First-principles data

HSE06-D3(BJ)//r2SCAN+rVV10 run on amorphous SiO2 with 4.1 OH per nm², etch step (*O)3SiF + HBr(g) → (*O)2SiBrF + *OH (HBr breaking the Si-O back bond), at the Si that starts bonded to F at 1.58, O at 1.60, O at 1.61 and O at 1.63 Å, whose 1.63 Å bond breaks, 1.45 nm² cell (remark: one patch of a glass that a learned potential made; one site of one small amorphous model; the reference surface relaxed to a lower form; the surface is metastable, as it has a lower form) finished: calculated electronic band gap of the thin slab prior to the step, with surface states included = 7.36 eV, E_HOMO − E_vac of the slab before reaction = -9.27 eV, slab LUMO energy vs. vacuum before the reaction step = -1.91 eV, calculated electronic band gap of the thin slab in the transition structure, with surface states included = 6.34 eV, calculated energy gap Eg of the thin slab with its surface states after reaction, before product desorption = 7.19 eV